{"compound": "WC-type TaC", "method": "vdW-DF", "density of states within about 0.4 eV of the Fermi level [states/eV per atom]": 0.713}
{"compound": "VMo3N4", "space_group": "P-3m1", "system": "Mn substituting for V, 1 in 4", "method": "r2SCAN+rVV10", "remark": "doubtful", "density of states within about 0.4 eV of the Fermi level [states/eV per atom]": 0.415}
{"compound": "WSTe", "space_group": "R3m", "system": "sheet, 4 layers", "method": "r2SCAN+D3(BJ)-ATM", "cleavage energy [J/m²]": 0.5}
{"compound": "GeO2 (100)", "space_group": "P4_32_12", "system": "7.5 Å film", "method": "DFT-PBEsol", "surface energy [J/m²]": 0.4}
{"compound": "B2 ScAl (110)", "system": "16.6 Å film", "method": "RPBE", "work function [eV]": 3.6}
{"compound": "NiRuCuAl", "space_group": "F-43m", "system": "Fe_Ni defect, 1 in 8", "method": "DFT-PBE", "substitution energy [eV]": -0.3}
{"compound": "SnPbS2", "space_group": "P4/mmm", "method": "DFT (LDA)", "volume [Å³ per atom]": 24}
{"compound": "CoCu4", "space_group": "C2/m", "method": "MACE-MPA-0 (machine-learned potential)", "bulk modulus [GPa]": 140}
{"compound": "C49 TiSi2 (001)", "system": "7.1 Å film", "method": "DFT (r2SCAN)", "work function [eV]": 4.5, "measured": "TiSi2 (Fddd): work function 3.95 eV"}
{"compound": "ordered Mg0.5Zn0.5O (11-20)", "space_group": "P3m1", "system": "4.9 Å film", "method": "r2SCAN+rVV10", "electron affinity [eV]": 3.2}
{"compound": "CdH2O2", "space_group": "P-3m1", "method": "rev-vdW-DF2", "mean electron effective mass [electron masses]": 0.31}
{"compound": "theta-Al2O3 (100)", "system": "11.6 Å film", "method": "HSEsol", "ionization potential [eV]": 8.3}
{"compound": "C15 NbCr2", "space_group": "Fd-3m", "system": "neutral Cr vacancy, 24-atom cell, Nb-rich", "method": "DFT (r2SCAN)", "formation energy [eV]": 2.9}
{"compound": "LiCa2Mg", "space_group": "Fm-3m", "system": "Cu_Li defect, 1 in 8", "method": "DFT-PBE", "density of states within about 0.4 eV of the Fermi level [states/eV per atom]": 0.904}
{"compound": "ordered Ta0.5Nb0.5N", "space_group": "Pmma", "system": "N_i⁰ defect, 32-atom cell", "method": "DFT-PBE", "density of states within about 0.4 eV of the Fermi level [states/eV per atom]": 0.236}
{"compound": "Mg2SnZn3S3Se3", "space_group": "P31m", "system": "As_Se defect, 1 in 9", "method": "DFT-PBE", "substitution energy [eV]": 1.3}
{"compound": "BiSbTe3", "space_group": "P2/m", "method": "hybrid DFT (HSE06)", "remark": "doubtful: it includes the strain energy of another functional's geometry", "energy of mixing from Bi2Te3 and Sb2Te3 in the R-3m structure [meV/atom]": 1.084}
{"compound": "TiSnS4 (110)", "space_group": "Imma", "system": "5.0 Å film", "method": "DFT (r2SCAN)", "remark": "doubtful: it includes the strain energy of another functional's geometry", "surface energy [J/m²]": 0.3}
{"compound": "ordered Si0.5Sn0.5", "space_group": "Pmma", "method": "GFN1-xTB (tight binding)", "shear modulus (Hill average) [GPa]": 22.62, "Young's modulus (Hill average) [GPa]": 61.29}
{"compound": "Zn2GeSiN4", "space_group": "Pc", "method": "DFT-PBEsol", "theoretical widest gap near the Fermi level [eV]": 2.605, "theoretical gap between filled and empty levels [eV]": 2.605}
{"compound": "TiVO4", "space_group": "Cmmm", "system": "(100) surface, 9.7 Å film", "method": "DFT-PBEsol", "density of states within about 0.2 eV of the Fermi level [states/eV per atom]": 0.347, "spin polarisation near the Fermi level [%]": 91.79, "largest spin moment on one atom [μB]": 0.975}
{"compound": "ordered Ge0.25Si0.75", "space_group": "R-3m", "system": "N_Ge defect, 1 in 8", "method": "DFT-PBE", "substitution energy [eV]": 1.6}
{"compound": "α-Bi2SeO5", "system": "Va_O⁰ defect (site 5 of 6), 32-atom cell, from the pure elements", "method": "SevenNet-l3i5+D3(BJ) (machine-learned potential)", "formation energy [eV]": 2.3}
{"compound": "BaCaSn2O6", "space_group": "Fm-3m", "method": "MACE-MPA-0 (machine-learned potential)", "formation energy [eV per atom]": -2.3}